Simulation summary

We ran HSE on the complex formed by a S-on-O substitution and a Ti-on-Hf substitution (S_{O}–Ti_{Hf}) in monoclinic HfO2 (charge +1, spin 1/2, on the O site with 3 Hf at a mean 2.08 Å, about C1 symmetry, nucleus: Hf with 6 O at 2.03 to 2.21 Å and 1 S at 2.87 Å, 2.87 Å from the atom with the most spin) (remark: this charge is never the stable one; the isotropic part lacks core polarization) and found that its Hf-177 isotropic HFCC is 10.2 MHz and its ¹⁷⁷Hf anisotropic hyperfine parameter b (A∥ = a + 2b) is 3.94 MHz.